Relaxed structures from a DFT study of the etch step F2(g) → F (on 1 O) + F (on 1 Sn) (F2 breaking its F-F bond) on bare rutile SnO2(110)

They can include metastable forms, forms that only their symmetry keeps from distorting, and reference structures, such as a clean host or a free molecule. Many lattices were held, and may come from another functional. Learned potentials proposed many of the starting structures, and made any amorphous part.

A slab (2 F, 96 O and 48 Sn atoms), relaxed in r2SCAN+rVV10 with the first 72 atoms held:
146
Lattice="11.7086 0 0 4.0184 10.9974 0 0 0 27.5" pbc="T T F"
O 7.163 0.916 6
O 9.784 2.749 6
O 12.405 4.582 6
O 3.318 6.415 6
O 5.939 8.248 6
O 8.56 10.081 6
Sn 5.852 0 7.164
Sn 8.473 1.833 7.164
Sn 11.095 3.666 7.164
Sn 13.716 5.498 7.164
Sn 4.628 7.331 7.164
Sn 7.25 9.164 7.164
O 9.682 0.104 7.285
O 4.644 1.728 7.286
O 12.303 1.937 7.285
O 7.265 3.561 7.286
O 3.216 3.77 7.285
O 9.886 5.394 7.286
O 5.837 5.603 7.285
O 12.507 7.226 7.286
O 8.458 7.436 7.285
O 3.42 9.059 7.286
O 11.079 9.269 7.285
O 6.041 10.892 7.286
Sn 11.706 0 7.57
Sn 2.619 1.833 7.57
Sn 5.24 3.666 7.57
Sn 7.861 5.498 7.57
Sn 10.482 7.331 7.57
Sn 13.104 9.164 7.57
O 7.163 0.916 8.616
O 9.784 2.749 8.616
O 12.405 4.582 8.616
O 3.318 6.415 8.616
O 5.939 8.248 8.616
O 8.56 10.08 8.616
O 11.706 0 9.556
O 2.619 1.833 9.556
O 5.24 3.666 9.556
O 7.861 5.499 9.556
O 10.482 7.332 9.556
O 13.103 9.165 9.556
Sn 7.163 0.916 10.634
Sn 9.784 2.749 10.634
Sn 12.405 4.582 10.634
Sn 3.317 6.415 10.634
Sn 5.939 8.248 10.634
Sn 8.56 10.081 10.634
O 9.226 0.756 10.745
O 5.099 1.077 10.744
O 11.847 2.589 10.745
O 7.72 2.91 10.744
O 2.76 4.421 10.745
O 10.341 4.743 10.744
O 5.381 6.254 10.745
O 12.962 6.576 10.744
O 8.002 8.087 10.745
O 3.875 8.409 10.744
O 10.623 9.92 10.745
O 6.496 10.242 10.744
Sn 1.308 0.916 10.898
Sn 3.929 2.749 10.898
Sn 6.551 4.582 10.898
Sn 9.172 6.415 10.898
Sn 11.793 8.248 10.898
Sn 14.414 10.081 10.898
O 11.706 0 12.166
O 2.619 1.833 12.166
O 5.24 3.666 12.166
O 7.861 5.498 12.166
O 10.482 7.331 12.166
O 13.104 9.164 12.166
O 7.181 0.943 12.728
O 9.777 2.759 12.749
O 12.374 4.574 12.728
O 3.329 6.403 12.718
O 5.948 8.234 12.722
O 8.567 10.066 12.718
Sn 5.86 0.006 13.972
Sn 13.707 5.493 13.972
Sn 4.626 7.33 13.992
Sn 7.251 9.166 13.992
O 4.677 1.668 14.118
Sn 8.492 1.843 14.058
Sn 11.079 3.652 14.059
O 3.17 3.822 14.129
O 12.552 7.174 14.118
O 3.461 8.998 14.132
O 11.046 9.33 14.129
O 6.084 10.832 14.132
O 9.647 0.154 14.159
O 12.269 1.987 14.16
O 7.299 3.52 14.189
Sn 5.229 3.657 14.226
O 9.913 5.348 14.189
O 5.804 5.658 14.174
Sn 10.494 7.339 14.226
O 8.418 7.486 14.175
Sn 2.618 1.828 14.258
Sn 7.861 5.499 14.256
Sn 13.108 9.163 14.258
Sn 4.018 10.994 14.258
O 7.127 0.918 15.328
O 12.415 4.617 15.328
O 3.319 6.409 15.332
O 5.938 8.249 15.333
O 8.566 10.078 15.332
O 9.779 2.756 15.428
O 5.173 3.648 16.239
O 10.523 7.388 16.239
O 2.658 1.792 16.281
O 7.842 5.526 16.34
O 13.129 9.114 16.281
O 4.057 10.939 16.276
Sn 7.154 0.924 17.317
Sn 12.402 4.593 17.317
Sn 3.322 6.407 17.32
Sn 5.926 8.267 17.315
Sn 8.567 10.075 17.32
O 9.149 0.752 17.461
Sn 9.808 2.715 17.529
O 11.878 2.661 17.46
O 7.716 2.875 17.536
O 10.376 4.736 17.536
O 5.134 1.019 17.632
O 2.729 4.478 17.611
Sn 6.478 4.512 17.594
O 5.378 6.3 17.599
Sn 9.264 6.46 17.593
O 13.005 6.523 17.631
O 7.962 8.106 17.597
O 3.916 8.333 17.641
O 10.583 9.969 17.61
O 6.554 10.178 17.642
Sn 1.301 0.928 17.73
Sn 14.406 10.092 17.73
Sn 3.901 2.729 17.756
Sn 11.823 8.268 17.756
O 2.609 1.816 18.927
O 5.235 3.689 18.881
O 7.759 5.646 18.94
O 10.463 7.346 18.881
O 13.124 9.167 18.927
O 4.019 10.994 18.889
F 9.861 2.647 19.451
F 8.362 4.782 19.907
